Simulation summary

1. Ba2Pt6GaP (R-3m): r2SCAN modulus of rigidity 30.7 GPa, modulus of elasticity in tension 84.9 GPa, Poisson's ratio 0.38, calculated density 12.2 g/cm³, bulk modulus (K) 121 GPa, elastic anisotropy (universal index) 0.50
2. CaAgAu4 (F-43m): r2SCAN modulus of rigidity 30.1 GPa, modulus of elasticity in tension 82.5 GPa, Poisson's ratio 0.37, calculated density 13.1 g/cm³, bulk modulus (K) 109 GPa, elastic anisotropy (universal index) 0.42
3. LuCu2O4 (C2/c): r2SCAN modulus of rigidity 75.7 GPa, modulus of elasticity in tension 200 GPa, Poisson's ratio 0.32, calculated density 8.27 g/cm³, bulk modulus (K) 180 GPa, elastic anisotropy (universal index) 0.79
4. La2Rh3IrGe4 (P-4m2): r2SCAN modulus of rigidity 74.2 GPa, modulus of elasticity in tension 187 GPa, Poisson's ratio 0.26, calculated density 9.50 g/cm³, bulk modulus (K) 128 GPa, elastic anisotropy (universal index) 0.36
5. Pr2B5 (C2/c): r2SCAN modulus of rigidity 70.4 GPa, modulus of elasticity in tension 176 GPa, Poisson's ratio 0.25, calculated density 5.70 g/cm³, bulk modulus (K) 115 GPa, elastic anisotropy (universal index) 3.5
6. Mg3In4 (Cmmm): r2SCAN modulus of rigidity 19.0 GPa, modulus of elasticity in tension 50.3 GPa, Poisson's ratio 0.32, calculated density 5.43 g/cm³, bulk modulus (K) 46.4 GPa, elastic anisotropy (universal index) 0.37
7. MgTaPd6 (P4/mmm): r2SCAN modulus of rigidity 81.8 GPa, modulus of elasticity in tension 213 GPa, Poisson's ratio 0.30, calculated density 11.6 g/cm³, bulk modulus (K) 180 GPa, elastic anisotropy (universal index) 0.77
8. CaTi4S8 (C2/m): r2SCAN modulus of rigidity 29.8 GPa, modulus of elasticity in tension 74.2 GPa, Poisson's ratio 0.24, calculated density 2.90 g/cm³, bulk modulus (K) 45.1 GPa, elastic anisotropy (universal index) 1.7
9. La8SiSb5 (I-4): r²SCAN+rVV10 modulus of rigidity 29.5 GPa, modulus of elasticity in tension 75.9 GPa, Poisson's ratio 0.28, calculated density 6.53 g/cm³, bulk modulus (K) 58.6 GPa, elastic anisotropy (universal index) 0.27
10. Ba2SrIn2 (C2/m): r2SCAN modulus of rigidity 7.9 GPa, modulus of elasticity in tension 20.9 GPa, Poisson's ratio 0.33, calculated density 4.91 g/cm³, bulk modulus (K) 20.6 GPa, elastic anisotropy (universal index) 2.8
11. CaLaCuIn (F-43m): r2SCAN modulus of rigidity 19.2 GPa, modulus of elasticity in tension 50.7 GPa, Poisson's ratio 0.32, calculated density 5.51 g/cm³, bulk modulus (K) 47.5 GPa, elastic anisotropy (universal index) 1.5
12. Y3Pd2Sn4 (C2/m): r2SCAN modulus of rigidity 32.4 GPa, modulus of elasticity in tension 84.6 GPa, Poisson's ratio 0.30, calculated density 7.34 g/cm³, bulk modulus (K) 64.2 GPa, elastic anisotropy (universal index) 0.93
13. HfZr3N (Pm-3m): r2SCAN modulus of rigidity 77.1 GPa, modulus of elasticity in tension 196 GPa, Poisson's ratio 0.27, calculated density 8.23 g/cm³, bulk modulus (K) 142 GPa, elastic anisotropy (universal index) 0.27
14. ScRuB4 (Cmmm): r2SCAN modulus of rigidity 185 GPa, modulus of elasticity in tension 443 GPa, Poisson's ratio 0.20, calculated density 5.56 g/cm³, bulk modulus (K) 244 GPa, elastic anisotropy (universal index) 0.08
15. Y4Ag2In5 (P2/m): r2SCAN modulus of rigidity 30.0 GPa, modulus of elasticity in tension 77.7 GPa, Poisson's ratio 0.30, calculated density 6.92 g/cm³, bulk modulus (K) 61.2 GPa, elastic anisotropy (universal index) 0.96
16. Y3Pt2AuZn3 (P-62m): r2SCAN modulus of rigidity 34.2 GPa, modulus of elasticity in tension 92.7 GPa, Poisson's ratio 0.35, calculated density 9.79 g/cm³, bulk modulus (K) 106 GPa, elastic anisotropy (universal index) 0.27
17. Mn3CoRu2As3 (Amm2): r2SCAN modulus of rigidity 65.8 GPa, modulus of elasticity in tension 173 GPa, Poisson's ratio 0.31, calculated density 8.46 g/cm³, bulk modulus (K) 152 GPa, elastic anisotropy (universal index) 0.16
18. Cr2AsN (Pmmn): r2SCAN modulus of rigidity 101 GPa, modulus of elasticity in tension 248 GPa, Poisson's ratio 0.23, calculated density 6.50 g/cm³, bulk modulus (K) 151 GPa, elastic anisotropy (universal index) 0.19
19. joegoldsteinite (manganese thiochromite): r2SCAN modulus of rigidity 37.0 GPa, modulus of elasticity in tension 97.4 GPa, Poisson's ratio 0.32, calculated density 3.70 g/cm³, bulk modulus (K) 88.2 GPa, elastic anisotropy (universal index) 0.31
20. Nb2Co3Ge (P63/mmc): r2SCAN modulus of rigidity 95.2 GPa, modulus of elasticity in tension 246 GPa, Poisson's ratio 0.29, calculated density 8.82 g/cm³, bulk modulus (K) 197 GPa, elastic anisotropy (universal index) 0.09
21. Ir6ZnGa5 (Immm): r2SCAN modulus of rigidity 96.6 GPa, modulus of elasticity in tension 256 GPa, Poisson's ratio 0.33, calculated density 15.8 g/cm³, bulk modulus (K) 247 GPa, elastic anisotropy (universal index) 0.00
22. V2Se3 (P-1): r2SCAN modulus of rigidity 40.0 GPa, modulus of elasticity in tension 99.9 GPa, Poisson's ratio 0.25, calculated density 5.56 g/cm³, bulk modulus (K) 65.3 GPa, elastic anisotropy (universal index) 0.18
23. anti-PbCl2-type cesium selenide: r²SCAN+rVV10 modulus of rigidity 5.6 GPa, modulus of elasticity in tension 14.9 GPa, Poisson's ratio 0.33, calculated density 4.46 g/cm³, bulk modulus (K) 13.0 GPa, elastic anisotropy (universal index) 1.3; vs experiment: Cs2Se (phase not stated): density 4.39 g/cm³ (pycnometric)
24. La5Mg (P4/mmm): r2SCAN modulus of rigidity 16.4 GPa, modulus of elasticity in tension 40.1 GPa, Poisson's ratio 0.22, calculated density 5.47 g/cm³, bulk modulus (K) 23.6 GPa, elastic anisotropy (universal index) 2.5